Calculated properties

Q: What does r2SCAN+rVV10 give for bare SrO-terminated tetragonal SrTiO$_3$(001) after adsorption of 7.4 HBr per nm² (1.21 nm² surface cell) (remark: a rebuilt layer, which a real surface needn't reach)?
A: The surface-modification-induced change in vacuum level relative to the electrostatic potential at the slab center is 3.86 eV.